{"formula": "gaseous BMe2Br", "case": "name: bromodimethylborane", "xc": "ωB97M-V//ωB97X-D3(BJ)", "remark": "the ion is at best metastable", "B(2p) character of the attached electron's orbital at the anion's equilibrium geometry [%]": 51, "H(1s) character of the attached electron's orbital at the anion's equilibrium geometry [%]": 13, "B(2s) character of the attached electron's orbital at the anion's equilibrium geometry [%]": 9, "Br(4p) character of the attached electron's orbital at the anion's equilibrium geometry [%]": 7, "excess-electron MO fraction outside the free atoms' occupied AO shells (optimized anion) [%]": 17, "excess-electron orbital RMS radius (optimised anion) [angstrom]": 2.2}